MnTi(SO₄)₃ in R3c by r²SCAN+U -> effective mass of electrons 6.20 m₀
C₆H₅O₂N in P-1 by r²SCAN+rVV10 -> effective mass of electrons 3.90 m₀
C₂₀H₁₉ClN₂O in P1 by r²SCAN+rVV10 -> effective mass of electrons 9.90 m₀
KNa₃Cd₄F₁₂ in Im-3 by DFT (r2SCAN) -> effective mass of electrons 0.51 m₀
GaAlN₂ in P3m1 by DFT (r2SCAN) -> effective mass of electrons 0.25 m₀
KScPuBr₆ in P-31c by r²SCAN+rVV10 -> effective mass of electrons 12.00 m₀
K2MgFeCl6 in C2/m by r²SCAN+U -> effective mass of electrons 6.80 m₀
Li2PbNpO6 in R3 by DFT (r2SCAN) -> effective mass of electrons 1.40 m₀
Na2V(CO3)(PO4) in P21 by r²SCAN+U -> effective mass of electrons 8.90 m₀
Sr₃In₂(PO₄)₄ in P2₁/c by DFT (r2SCAN) -> effective mass of electrons 0.52 m₀
AcSbO₂Se in Cmcm by DFT (r2SCAN) -> effective mass of electrons 0.53 m₀
Na₂(O₂)Cl in C2/m by DFT (r2SCAN) -> effective mass of electrons 6.20 m₀
K₂Li₂ZrSe₄ in C2/m by DFT (r2SCAN) -> effective mass of electrons 0.57 m₀
Ba₃Sr₃Sb₂N₂ in P6₃/mmc by r²SCAN+rVV10 -> effective mass of electrons 0.52 m₀
Li₄CeY₃Se₈ in R-3m by DFT (r2SCAN) -> effective mass of electrons 0.57 m₀
Ba₂Cu(PO₄)₂ in C2/m by DFT (r2SCAN) -> effective mass of electrons 16.00 m₀
Ba₂In₂O₅ in C2/m by DFT (r2SCAN) -> effective mass of electrons 0.34 m₀
Ca₂AcUO₆ in R3 by r²SCAN+U -> effective mass of electrons 7.90 m₀
C₄H₈Br₂CuN₂O₄ in C2/c by r²SCAN+rVV10 -> effective mass of electrons 23.00 m₀
RaYCuSe₃ in Cmcm by r²SCAN+rVV10 -> effective mass of electrons 0.54 m₀
C6H6Br2Cl2CuN4 in P21/c by r²SCAN+rVV10 -> effective mass of electrons 6.60 m₀
Nd₂GdAuO₆ in P-1 by DFT (r2SCAN) -> effective mass of electrons 1.90 m₀
Ba3MnU2S9 in P-3m1 by r²SCAN+rVV10 -> effective mass of electrons 4.00 m₀
Ba₂ZrSe₂S₂ in I4/mmm by r²SCAN+rVV10 -> effective mass of electrons 0.30 m₀
La₆RuBr₁₀ in P-1 by r²SCAN+rVV10 -> effective mass of electrons 6.40 m₀
RbCuMgF₆ in Imma by DFT (r2SCAN) -> effective mass of electrons 5.80 m₀
C₁₂H₇N₂O₇Pr in Cc by r²SCAN+rVV10 -> effective mass of electrons 2.90 m₀
Sn3Se2Cl2 in C2/m by r²SCAN+rVV10 -> effective mass of electrons 0.23 m₀
orthorhombic MgGeN₂ by DFT (r2SCAN) -> effective mass of electrons 0.27 m₀
K3Pm2AcSe6 in C2/m by r²SCAN+rVV10 -> effective mass of electrons 0.55 m₀
Ba₃Al₂S₆ in C2/c by r²SCAN+rVV10 -> effective mass of electrons 1.60 m₀
C₁₃H₉BrOS in P2₁ by r²SCAN+rVV10 -> effective mass of electrons 3.00 m₀